Task: estimate the HISS result for an O vacancy near the interface of amorphous Al2O3 on monolayer WSe2 (5.5 Å into the amorphous Al2O3 from interface 2, at a site bonded to 3 Al) (remark: one site in one model; shallow levels aren't counted; includes a wider rearrangement of the stack; a lower structure may be missing).
Answer: energetically favored charge state with E$_{F}$ at the top of the valence band of monolayer WSe$_{2}$ 2 e and stable defect charge at E$_{C}$ − E$_{F}$ = 0 in 1L WSe$_{2}$ 0.00 e